compound  system  functional  remark  segregation energy from substitutional solution in bulk tungsten (negative when the solute is bound) [eV]
grain-boundary Ag in bcc W, S3 (112)[1-10] symmetric tilt boundary  replacing W at the most compressed boundary site, coverage of one solute atom per 0.74 nm²  r2SCAN meta-GGA  this method missed its lab check  -0.01